With HSE06 on r2SCAN geometries, we obtain for an In atom (with a share of the trapped electrons; neighbours O at 2.11, 2.14, 2.21, 2.24 and 2.34 Å; nearest metal In at 3.03 Å; 4.46 Å from the defect) at interstitial H (charge -1; as a hydroxyl; nearest metals Ga at 2.4 Å, In at 2.8 Å, In at 2.8 Å, Ga at 2.9 Å and Zn at 2.9 Å) in low-density a-InGaZnO4 (ρ = 5.53 g/cm³) (remark: such values missed their lab check, which had only other elements; a learned potential made the glass; it may ionize in a larger cell; metals trap two of the electrons, and in HSE06 such forms are almost never as stable as charge +1; includes a lasting rearrangement of the glass) an indium-115 quadrupolar coupling C_Q of 155 MHz and an asymmetry parameter of the nuclear quadrupole interaction of 0.34.